DFT results

[DFT (r2SCAN)] zinc-blende SiGe, tin-fluorine pair (Sn_Ge–F_i), an ordered alloy, charge +1 (remark: such values missed their lab check; one k-point can split like atoms by about 0.3 eV; the frozen core may make Si's shifts 10 to 20% too large): Si 2p binding energy shift relative to defect-free bulk in the initial-state approximation (single atom 2.6 Å from the defect centre) = 0.16 eV, Si 2p binding energy shift relative to defect-free bulk in the initial-state approximation (single atom 2.7 Å from the defect centre) = 1.07 eV, Si 2p binding energy shift relative to defect-free bulk in the initial-state approximation (single atom 2.8 Å from the defect centre) = 0.18 eV, Si 2p binding energy shift relative to defect-free bulk in the initial-state approximation (single atom 2.9 Å from the defect centre) = 0.20 eV, Si 2p binding energy shift relative to defect-free bulk in the initial-state approximation (single atom 4.3 Å from the defect centre) = 0.30 eV, Si 2p binding energy shift relative to defect-free bulk in the initial-state approximation (single atom 4.4 Å from the defect centre) = 0.30 eV
[DFT (r2SCAN)] diamond cubic elemental silicon, nitrogen-carbon pair (N_Si–C_i), charge -1 (remark: such values missed their lab check; one k-point can split like atoms by about 0.3 eV; the frozen core may make Si's shifts 10 to 20% too large): Si 2p binding energy shift relative to defect-free bulk in the initial-state approximation (single atom 1.0 Å from the defect centre) = 0.02 eV, Si 2p binding energy shift relative to defect-free bulk in the initial-state approximation (single atom 2.5 Å from the defect centre) = 0.40 eV, Si 2p binding energy shift relative to defect-free bulk in the initial-state approximation (single atom 2.7 Å from the defect centre) = 0.28 eV, Si 2p binding energy shift relative to defect-free bulk in the initial-state approximation (single atom 2.8 Å from the defect centre) = 0.27 eV, Si 2p binding energy shift relative to defect-free bulk in the initial-state approximation (single atom 2.9 Å from the defect centre) = 0.25 eV, Si 2p binding energy shift relative to defect-free bulk in the initial-state approximation (single atom 3.0 Å from the defect centre) = 0.19 eV
[DFT (r2SCAN)] 4H-SiC [P63mc], P on Si's site, 4H polytype, charge +1, on the Si site with 4 C at 1.88 to 1.89 Å (remark: such values missed their lab check; the frozen core may make Si's shifts 10 to 20% too large): initial-state Si 2p core-level binding-energy shift relative to the perfect crystal, averaged over 11 atoms 3.1 Å from the defect center = 0.48 eV
[DFT (r2SCAN)] alpha-quartz silicon(IV) oxide [P3_221], boron-lithium pair (B_Si–Li_i), charge 0 (remark: such values missed their lab check): mean Si 2p BE shift vs. defect-free bulk in the initial-state approximation (2 atoms 3.6 Å from the defect centre, higher-valued of 2 groups at this distance) = 0.29 eV, Si 2p binding energy shift relative to defect-free bulk in the initial-state approximation (single atom 3.9 Å from the defect centre) = 0.60 eV, O 1s binding energy shift relative to defect-free bulk in the initial-state approximation (single atom 5.0 Å from the defect centre) = 0.38 eV
[DFT (r2SCAN)] orthorhombic Si2N2O (disilicon dinitride oxide) [Cmc2_1], fluorine substitutional on oxygen (F_O), charge +1 (remark: such values missed their lab check; the frozen core may make Si's shifts 10 to 20% too large): initial-state Si 2p core-level binding-energy shift relative to the perfect crystal, averaged over 2 atoms 1.8 Å from the defect center = 1.52 eV, initial-state Si 2p core-level binding-energy shift relative to the perfect crystal, averaged over 2 atoms 3.4 Å from the defect center = 0.69 eV, Si 2p binding energy shift relative to defect-free bulk in the initial-state approximation (single atom 3.7 Å from the defect centre) = 0.68 eV
[DFT (r2SCAN)] beta-trisilicon tetranitride, carbon-phosphorus pair (C_Si–P_Si), charge -1 (remark: such values missed their lab check): Si 2p binding energy shift relative to defect-free bulk in the initial-state approximation (single atom 3.0 Å from the defect centre) = -0.47 eV, N 1s binding energy shift relative to defect-free bulk in the initial-state approximation (single atom 3.5 Å from the defect centre) = 0.17 eV, Si 2p binding energy shift relative to defect-free bulk in the initial-state approximation (single atom 3.6 Å from the defect centre) = -0.74 eV, Si 2p binding energy shift relative to defect-free bulk in the initial-state approximation (single atom 3.8 Å from the defect centre) = -1.30 eV, N 1s binding energy shift relative to defect-free bulk in the initial-state approximation (single atom 4.0 Å from the defect centre) = -0.47 eV, nitrogen 1s initial-state core-level shift (CLS) in binding energy with respect to the pristine crystal, for the one atom with the lower value among 2 inequivalent types 4.4 Å from the center of the defect = -0.97 eV